| crystal | symmetry | system | experimental value | method | remark | surface energy γ [J m⁻²] |
|---|---|---|---|---|---|---|
| Li2PtSb | F-43m | (110) surface, 4.5 Å film | - | MACE-MPA-0 (machine-learned potential) | - | 0.62 |
| ThBi2 | P4/nmm, No. 129 | (100) surface plane, 9.0 Å film | - | DFT (PBEsol) | - | 0.96 |
| Al3Sb2P | Cmc21, No. 36 | (110) surface plane, 12.5 Å film | - | SCAN | doubtful: it includes the strain energy of another functional's geometry | 0.73 |
| marcasite-type RuAs2 | Pnnm | (010) surface, 9.3 Å film | - | DFT (PBE) | doubtful: it includes the strain energy of another functional's geometry | 1.31 |
| MgAl4 | R-3m, No. 166 | (10-11) surface plane, 10.1 Å film | - | DFT (PBE) | - | 0.82 |
| ScInO3 | R3c, No. 161 | (11-20) surface plane, 10.8 Å film | - | DFT (PBEsol) | - | 1.42 |
| L11 CoPt | - | (10-10) surface plane, 4.7 Å film | - | PET-OMat-S (machine-learned potential) | - | 1.97 |
| W | - | (110) surface plane, 6.8 Å film | W (bcc, Im-3m): mean surface energy = 2.8 J/m² | WC | doubtful: it includes the strain energy of another functional's geometry | 3.61 |
| hexagonal Na3P | P63/mmc, No. 194 | (0001) surface plane, 4.4 Å film | - | MACE-MPA-0 (machine-learned potential) | - | 0.34 |
| Nb | Im-3m | (110) surface, 13.9 Å film | Nb (Im-3m): mean surface energy = 2.1 J/m² (high temperature, printed temperature unit doubtful) | EAM (force field) | - | 2.04 |
| IrCo3 | Cmc21, No. 36 | (110) surface plane, 13.1 Å film | - | SevenNet-0 (machine-learned potential) | - | 2.24 |
| Mo6C5 | C2/m | (110) surface, 4.4 Å film | - | DFT (PBEsol) | - | 2.52 |
| TaTiO4 | Cmmm, No. 65 | (010) surface plane, 13.6 Å film | - | SevenNet-0 (machine-learned potential) | - | 0.56 |
| Ti2SiGe3 | C2 | (100) surface, 6.4 Å film | - | PET-OMAD-S (machine-learned potential) | - | 1.67 |
| PdAu | P4/nmm, No. 129 | (110) surface plane, 4.0 Å film | - | DFT (PBE) | - | 1.30 |
| Mn2Fe2Co | C2/m, No. 12 | (110) surface plane, 11.1 Å film | - | WC | doubtful: it includes the strain energy of another functional's geometry | 3.30 |
| rock-salt InSe | Fm-3m | (110) surface, 10.5 Å film | - | DFT (r2SCAN) | doubtful: it includes the strain energy of another functional's geometry | 0.27 |
| c-BP | - | (110) surface plane, 6.4 Å film | - | DFT (PBEsol) | - | 2.19 |
| HfSi2 | Fddd, No. 70 | (100) surface plane, 6.3 Å film | - | DFT (PBEsol) | - | 2.29 |
| 1T-Li2MnO2 | - | (0001) surface plane, 10.5 Å film | - | SevenNet-l3i5 (machine-learned potential) | - | 0.49 |
| L12 PtAu3 | - | (111) surface plane, 9.3 Å film | - | EAM (force field) | - | 0.59 |
| cuprostibite (Cu2Sb) | - | (001) surface plane, 6.1 Å film | - | r²SCAN+SOC | doubtful: it includes the strain energy of another functional's geometry | 0.50 |
| beta-Ge3N4 | P63/m | (0001) surface, 7.8 Å film | - | DFT (r2SCAN) | - | 2.29 |
| monoclinic Ga2Se3 | - | (010) surface plane, 5.8 Å film | - | PET-OMAD-S (machine-learned potential) | - | 0.35 |
| In3P2As | Imm2, No. 44 | (100) surface plane, 8.3 Å film | - | revPBE | doubtful: it includes the strain energy of another functional's geometry | 0.44 |
| CoCuSn2 | P-3m1, No. 164 | (10-10) surface plane, 6.9 Å film | - | DFT (PBE) | doubtful: it includes the strain energy of another functional's geometry | 1.02 |
| LaBiAl2O6 | I-42m | (100) surface, 5.4 Å film | - | PET-MAD-S 1.6 (machine-learned potential) | - | 1.20 |
| Fe5PtNi4 | P4/mmm, No. 123 | (110) surface plane, 7.2 Å film | - | PET-OMat-S (machine-learned potential) | - | 2.31 |
| KSb2 | C2/m, No. 12 | (010) surface plane, 8.4 Å film | - | rSCAN | doubtful: it includes the strain energy of another functional's geometry | 0.31 |
| Fe3Ge2 | P-6m2, No. 187 | (11-20) surface plane, 7.9 Å film | - | DFT (r2SCAN) | doubtful: it includes the strain energy of another functional's geometry | 1.55 |
| InScAl2O6 | P21/c, No. 14 | (010) surface plane, 5.1 Å film | - | MACE-MPA-0 (machine-learned potential) | - | 0.80 |
| rock-salt HfC | Fm-3m | (001) surface, 11.6 Å film | HfC (phase not stated): mean surface energy = 2.13 J/m² (1723 K, multiphase equilibrium) | MACE-MPA-0 (machine-learned potential) | - | 2.01 |